Computed values

binary-encounter-Bethe (BEB) theory on G0W0 levels//ωB97X-D3(BJ) predicts that gaseous Ir(NMe2)3 (name: tris(dimethylamido)iridium) (remark: not checked against measurements) has an electron-impact ionization rate coefficient (Maxwellian electrons, kT = 2 eV) of 2.8e-15 m³/s, an electron-impact ionization rate coefficient (Maxwellian electrons, kT = 3 eV) of 1.4e-14 m³/s, an electron-impact ionization rate coefficient (Maxwellian electrons, kT = 5 eV) of 6.8e-14 m³/s and an electron-impact ionization rate coefficient (Maxwellian electrons, kT = 10 eV) of 2.9e-13 m³/s.
RPBE on rescaled r2SCAN geometries gives a freestanding [110]-oriented nanowire, 1.84 nm in diameter, of titanium(III) nitride (TiN) in Fm-3m, no. 225 (84 atoms per unit cell, composition Ti42N42) (remark: this method missed its lab check on elements' work functions) a work function of 3.95 eV.
HISS gives oxygen vacancy near the interface of silicon (001) with HfO2 (6.5 Å into the amorphous HfO2 from interface 1, the upper (001) face of Si against HfO2, total charge 0, reaction: the O vacancy + H2 → 2 H on its cations) (remark: one path at one site in one model; the H2 is bound to the site; a doubtful saddle; no saddle lies above both ends; not checked against measurements) an energy of the transition state relative to the neutral site alone and H2 in the gas of 0.77 eV.
r2SCAN-D4 on a saddle from the learned potential OrbMol-v2 gives the gas-phase oxidative addition Ru(PhEt) + CH4 → RuH(PhEt)(CH3) (PhEt: ethylbenzene) (remark: not checked against measurements; DFT didn't confirm this saddle) a transition-state electronic energy relative to the separated reactants (singlet path, step 1 of 2) of 90.5 kJ/mol and a transition-state electronic energy relative to the separated reactants (singlet path, step 2 of 2) of 6.4 kJ/mol.
ωB97X-D3(BJ) predicts that the gas-phase oxidative addition of HI to Co(CH2CHCH2)(CO)2 to form CoH(CH2CHCH2)I(CO)2 (remark: a species has a lower, rearranged form; the path may end in a higher isomer of the product) has a Hirshfeld charge on the Co in the product of 0.01 e.
PBE0-D3(BJ)/SMD//B3LYP-D4 gives the scission by HF(aq) with H3PO4(aq) of the Si–N bond in the Si(NH2)3-N(SiH3)2 cluster model of SiN_x (microsolvated by 3 additional H2O, c(preassociated etchant) = 1 mol/L, associative path) (remark: this method missed its lab check; in ωB97M-V/SMD it lies below a neighboring minimum, so is no barrier from that side) a Gibbs energy of the sixth transition state relative to the separated reactants (H transfer, 25 °C) of -72.3 kJ/mol.
r2SCAN+rVV10 gives a top Hf atom (originally bonded to 6 F) carrying 3 OCH3 (the surface has 3 F fewer) on amorphous HfF4 (1.39 nm² cell) (remark: one site of one small amorphous model) a Bader charge of the Hf atom of 2.74 e, a total Bader charge of the ligands of -1.79 e, an outward displacement of the Hf atom of 0.10 Å, a length of the Hf atom's shortest bond to the surface of 2.12 Å and a number of the Hf atom's remaining bonds to the surface of 3.
RPBE ΔSCF on r2SCAN+rVV10 geometries predicts that a surface Ta atom (bonded to H and 10 Ta, and to C and Pt of the adsorbate; 0.2 Å above the adsorbate-free surface's top heavy atom) beside reacted Pt(MeCp)Me3 (split into C8H13Pt (on Ta) and CH3 (on Ta)) on bare Ta(110) (coverage 0.81 per nm²) (remark: its lab check passed, but had no case like this; other products may be lower) has a core-level Ta 4f7/2 binding energy (from the Fermi level, calibrated to one measured line) of 22.24 eV and a core-level Ta 4f7/2 binding-energy shift (relative to the substrate's own line) of 0.67 eV.
PBE0-D3(BJ) on r2SCAN+rVV10 geometries predicts that the reaction In-O + NH3 → In-NH2 + H-O of one molecule with one In-O bond in vitreous In2O3 (lowest obtained in a survey of bonds of the same type) (remark: the same calculation in r2SCAN+rVV10 missed its lab check on reaction energies; a learned potential made the glass; the search is unsure in glasses with a metal) has a reaction energy (from the free gas and the empty glass, negative if favourable) of -0.28 eV.
HISS gives Ag on Si's site in α-quartz SiO2 in P3221 (net spin 1 μB at charge 0 and 0 μB at charge -1) (remark: this method missed its lab check) a transition level above valence band (0/-1) of 2.79 eV and a transition level below conduction band (0/-1) of 6.18 eV.
HSE06 hybrid DFT gives a substitutional Sn atom complexed with C in an interstitial position in diamond cubic elemental silicon in Fd-3m, no. 227 (total magnetic moment 1 μB for q = +1 and 0 μB for q = 0) a mass-weighted displacement ΔQ between the charge states (+1/0) of 1.02 amu^½ Å and a largest displacement of an atom between the charge states (+1/0) of 0.11 Å.
r2SCAN+rVV10//rev-vdW-DF2 gives the reaction HCl* → Cl* + H* on Ni-terminated δ-Ni2Si(100) (axes b < a < c) precovered with 3.8 SiCl per nm² (supercell area of 1.05 nm²) (remark: not checked against measurements) a reaction energy (each species adsorbed separately) of -0.83 eV.
HSE06 hybrid DFT predicts that a germanium vacancy close to the interface between SiO2 and Si0.5Ge0.5(001) strained to the Si lattice constant (depth in Si0.5Ge0.5 = 6.2 Å relative to interface 2, first-shell neighbours 2×Ge, 2×Si) (remark: one site in one model; not converged with the cell's size; this method missed its lab check) has a transition level above valence band of Si0.5Ge0.5 (0/-1) of 0.19 eV, a transition level below conduction band of Si0.5Ge0.5 (0/-1) of 0.55 eV, a transition level above valence band of amorphous SiO2 (0/-1) of 4.88 eV, a transition level below conduction band of amorphous SiO2 (0/-1) of 2.59 eV, a transition level above valence band of Si0.5Ge0.5 (-1/-2) of 0.43 eV and a transition level below conduction band of Si0.5Ge0.5 (-1/-2) of 0.30 eV.
LAK with a full core hole on r2SCAN geometries gives an O atom (neighbours Zn at 1.97 Å (which has 4 O), Zn at 2.01 Å (4 O), Zn at 2.01 Å (4 O), Zn at 2.10 Å (4 O); 2.02 Å from the defect) at an O vacancy (charge +2; the missing O was bonded to 4 Zn; nearest metals Zn at 1.9 Å, Zn at 2.0 Å, Zn at 2.1 Å, Zn at 2.9 Å and Zn at 3.3 Å) in amorphous ternary oxide containing indium and zinc in a mole ratio of 1 to 5 (remark: such values missed their lab check; a learned potential made the glass) a shift of the onset of the O K-edge absorption (relative to the same atom without the defect) of 0.48 eV and a shift of the centroid of the O K-edge absorption (relative to the same atom without the defect) of -0.18 eV.
HSE06 ΔSCF on r2SCAN geometries predicts that an O atom (neighbours Zn at 1.92 Å (which has 4 O), Zn at 1.96 Å (4 O), Zn at 2.04 Å (5 O), Zn at 2.07 Å (4 O)) in amorphous ternary oxide containing gallium and zinc in a mole ratio of 1 to 5 (quenched sample no. 3, free of defects) (remark: not checked against measurements; a learned potential made the glass) has a core-level O 1s binding-energy shift (relative to its element's mean in the defect-free film) of -0.15 eV.
LAK ΔSCF on r2SCAN geometries gives an O atom (neighbours Zn at 1.94 Å (which has 5 O), In at 1.98 Å (6 O), In at 2.03 Å (6 O); 2.8 Å from the defect) at interstitial H (charge -1; as H on metal; nearest metals Ga at 1.6 Å, Zn at 1.9 Å, Zn at 3.1 Å, In at 3.2 Å and In at 3.3 Å) in amorphous InGaZnO_x (In/Ga/Zn molar ratio 2/1/3) (remark: not checked against measurements; a learned potential made the glass; usually not the lowest form at this charge; includes a lasting rearrangement of the glass; without the cell's charged background, about 0.2 eV higher per unit of positive charge) a core-level O 1s binding-energy shift (relative to its element's mean in the defect-free film) of -0.72 eV.
HSE06-D3(BJ)//r2SCAN+rVV10 gives the reaction Al* + 3 F* + CH3COOH(g) → AlF2(CH3COO)(g) + HF(g) at the added Al atom (originally bonded to 5 F) on α-AlF3(01-12) with one added AlF3 unit (1.92 nm² cell) (remark: r2SCAN+rVV10 missed its lab check on which materials etch) an overall reaction energy per atom removed of 2.69 eV.
LAK on r2SCAN geometries predicts that InP (F-43m) with Ti replacing 3.12% of the In atoms (6.1×10²⁰ cm⁻³) (q = 0 dopants in a periodic supercell, undoped-host r2SCAN+rVV10 lattice parameters, -42m site symmetry, scalar-relativistic) (remark: not checked against measurements; another form is close in energy, and other methods may prefer it) has a computed mean energy of the second-lowest majority-spin Ti d level in the gap (above the valence band edge) of 1.52 eV, a computed bottom of the second-lowest majority-spin Ti d level in the gap (above the valence band edge) of 1.48 eV, a computed top of the second-lowest majority-spin Ti d level in the gap (above the valence band edge) of 1.56 eV, a filling of the second-lowest majority-spin Ti d level in the gap of 0.0 % and a share on Ti of the second-lowest majority-spin Ti d level in the gap of 78 %.
PBE0-D3(BJ)/SMD//B3LYP-D4 predicts that the aqueous cleavage of the Si-N bond of Si(NH2)2(OH)-N(SiH3)2 (a cluster model of silicon nitride) by H2F3⁻ (3 further explicit waters, etchant at 1 mol/L, associative path) (remark: this method missed its lab check; the change with temperature is unreliable; probably overstates the barrier, as another protonated group would leave first; ωB97M-V's Si-N barriers are far below those from measured etch rates) has a log10 of the Eyring rate per bond in s⁻¹ (80 °C, 1 mol/L of etchant) of 1.4.
PBEsol on HSE06 geometries predicts that S on O's site next to a vacancy of Zn in wurtzite ZnO in P63mc (charge +1, spin 1/2, about C1 symmetry, nucleus: Zn with 4 O at 1.94 to 1.98 Å, 3.57 Å from the atom with the most spin) (remark: the sign means little, as η is near 1) has a quadrupole coupling eQVzz/h of ⁶⁷Zn of -4.09 MHz.
rev-vdW-DF2 gives an ordered monolayer of the carboxylic acid C12H24O3 (R-COOH → RCOO* + ½ H2, R = 11-hydroxyundecyl) on unmodified platinum (111) (remark: not checked against measurements; a small difference, which magnifies errors) a reaction energy per added molecule (on going from 3.75 to 4.28 per nm², negative if favourable) of -1.5 eV and a reaction energy per added molecule (on going from 4.28 to 5.00 per nm², negative if favourable) of -0.9 eV.
RPBE predicts that a single tantalum adatom on copper (111) subjected to 3% in-plane biaxial compression (remark: the same calculation in r2SCAN+rVV10 missed its lab check on metal adatoms) has an adsorption energy from the free atom (negative if bound) of -3.261 eV.
DFT (PBEsol) gives HfO2:Sc (Pca2₁, 6.25% cation-site substitution, 1.56% of O sites vacant for charge balance) (ε = +2% (biaxial), (111) film, Hf30Sc2O63 SQS supercell, uniform P reversal, spacer and polar layers trading places) (remark: not checked against measurements; another path to the same state is lower) a switching barrier of 72.4 meV per formula unit.
r2SCAN+rVV10 predicts that an O vacancy near the interface of amorphous HfO2 on one-layer WSe2 (distance to interface 1 = 2.0 Å, in a-HfO2, Hf coordination number 3) (remark: one site in one model; a metastable level in HSE06; the same calculation in HSE06 missed its lab check) has a transition level above valence band of monolayer WSe2 (+1/0) of 1.39 eV.
r2SCAN on r2SCAN+rVV10 geometries gives a surface Ru atom (bonded to 9 Ru, and to Ru of the adsorbate; level with the adsorbate-free surface's top heavy atom; one of 3 alike) beside intact adsorbed (benzene)(1,3-cyclohexadiene)ruthenium on Ru(0001) (clean surface) (surface concentration Γ = 0.99 nm⁻²) (remark: partly dissociated, with a bond stretched by over 18%) a Bader charge of Ru (ground state) of -0.01 e and a Bader charge of Ru (with the core hole, counting its charge) of -0.31 e.
r2SCAN ΔSCF gives substitutional Al on the Ga site complexed with substitutional Zn on the Ga site in beta-gallium sesquioxide (charge -1, on the Ga site with 6 O at 1.94 to 2.07 Å, atom: O with 1 Ga at 1.81 Å, 1 Al at 1.84 Å and 1 Zn at 2.03 Å, 1.8 Å from the defect) (remark: such values missed their lab check) a core-level O 1s binding-energy shift (relative to the same site in the perfect crystal) of -0.87 eV, a core-level O 1s binding-energy shift (relative to the mean over O's sites in the perfect crystal) of -1.09 eV, an initial-state part of the O 1s shift (relative to the same site in the perfect crystal) of -1.03 eV and a final-state (screening) part of the O 1s shift (relative to the same site in the perfect crystal) of 0.16 eV.
LAK on r2SCAN geometries predicts that an O atom (bonded to 1 In and 2 Ga; 3.97 Å from the defect) at an O vacancy holding two H (charge +2; as one H on metal and a hydroxyl; the missing O was bonded to 1 In and 2 Ga; nearest metals Ga at 1.9 Å, In at 1.9 Å, Ga at 3.1 Å, Ga at 3.2 Å and Ga at 3.6 Å) in amorphous InGaZnO_x (In/Ga/Zn molar ratio 2/3/1) (remark: such values missed their lab check; a learned potential made the glass; includes a lasting rearrangement of the glass) has a quadrupole coupling C_Q of ¹⁷O of 4.06 MHz.
r2SCAN meta-GGA predicts that an O atom (bonded to 3 Ga; 3.70 Å from the defect) at interstitial H (charge -1; as a hydroxyl; nearest metals Ga at 2.5 Å, Ga at 2.7 Å, In at 2.7 Å, In at 2.7 Å and Zn at 2.8 Å) in amorphous InGaZnO_x (In/Ga/Zn molar ratio 1/4/1) (remark: such values missed their lab check; a learned potential made the glass; metals trap two of the electrons, and in HSE06 such forms are almost never as stable as charge +1; includes a lasting rearrangement of the glass) has a quadrupole coupling C_Q of ¹⁷O of 5.45 MHz and a field-gradient asymmetry η of 0.30.
r2SCAN on HSE06 geometries predicts that C on Al's site next to Ga on Al's site in α-Al2O3 in R-3c (charge 0, spin 1/2, about C1 symmetry, nucleus: O with 1 C at 1.39 Å and 3 Al at 1.96 to 2.17 Å, 1.39 Å from the atom with the most spin) (remark: this charge is never the stable one) has a quadrupole coupling eQVzz/h of ¹⁷O of -9.06 MHz and a net spin on the atom (in its Voronoi cell) of 0.064 electrons.
HSE06 on r2SCAN geometries predicts that GaAs (F-43m) with Sn replacing 3.12% of the As atoms (6.9×10²⁰ cm⁻³) (periodic charge-neutral doping, pristine r2SCAN lattice constants, SOC not included) (remark: this method missed its lab check; the mass is rough, as the band is strongly mixed) has an optical effective mass of the holes of 0.396 m_e and a unscreened plasma energy of 1.55 eV.
r2SCAN+rVV10 gives interfacial C in the Ru(0001)/two-layer graphene coincidence supercell (1 solute per 0.82 nm², 13:16 surface-cell coincidence, twist 13.9°, graphene strain -1% and -1%) (remark: the same calculation in r2SCAN missed its lab check; an idealized interface, with no sites tried inside the graphene) a Rice-Wang change in the work of separation per solute atom (negative if embrittling) (solute on the graphene fracture surface) of 5.10 eV.
LAK on r2SCAN geometries gives GaAs (F-43m) with Ca replacing 1.56% of the Ga atoms (3.4×10²⁰ cm⁻³) (periodic charge-neutral doping, pristine r2SCAN lattice constants, SOC not included) (remark: not checked against measurements) a Fermi level below the valence band edge of 0.102 eV and a Fermi level below the conduction band edge of 1.491 eV.